Calculated properties

At the HISS level, a regular Sn-Al bond with added F near the interface of amorphous Al2O3 on SnO(001) (z = 0.7 Å into SnO, with z = 0 at interface 1) (remark: one site in one model; one charge is only metastable; the passivant doesn't stay bonded at the defect; the same calculation in HSE06 missed its lab check) shows a (+1/-1) charge transition level above the VBM of SnO of -0.05 eV.